Calculated properties

We ran HSE06 on r²SCAN geometries on an O atom (bonded to 1 In and 2 Ga at 1.89 to 2.22 Å) in amorphous InGaZnO4 of low density (4.75 g/cm³) (defect-free, quenched sample 4) (remark: such values missed their lab check; a learned potential made the glass) and found that its ¹⁷O QCC (C_Q) is 5.00 MHz.